monoclinic InGa<sub>2</sub>BAs<sub>2</sub>P<sub>2</sub> in Cm by vdW-DF2 (remark: doubtful: it includes the strain energy of another functional's geometry) -> ΔH<sub>mix</sub> relative to InGa<sub>2</sub>BAs<sub>4</sub> (Cm) and InGa<sub>2</sub>BP<sub>4</sub> (Cm) 0.730 meV/atom